Computed values

Task: estimate the transition-state theory on optB88-vdW//r2SCAN+rVV10 result for the reaction O-H* + MoO2Cl2 → O-MoO2Cl* + HCl on amorphous HfO2 with 6.7 OH per nm² (1.19 nm² cell, gas at 10 Pa) (remark: r2SCAN+rVV10 missed its lab check on sticking probabilities; a lower path may exist; one patch of a glass that a learned potential made; with estimated vibrations).
Answer: log10 of the net turnover frequency in s⁻¹ at 150 °C, neglecting competing reactions 4.2, log10 of the net turnover frequency in s⁻¹ at 250 °C, neglecting competing reactions 4.2, log10 of the net turnover frequency in s⁻¹ at 350 °C, neglecting competing reactions 4.2 and log10 of the net turnover frequency in s⁻¹ at 450 °C, neglecting competing reactions 4.1

Q: What does PBE0-D3(BJ)//ωB97X-D3(BJ) give for the gas-phase dissociation ZnEt2(NCMe) → ZnEt2 + MeCN (NCMe: acetonitrile) (remark: not checked against measurements)?
A: The D_0 is 0.21 eV.